Simulation summary

HSE06 predicts that substitutional Bi on the Sn site (Bi_Sn) (site 2 of 3) in ordered Sn0.3Ge0.1Si0.6 (space group R3m, rhombohedral) (1/12 substitution) has a substitution energy of 1.20 eV.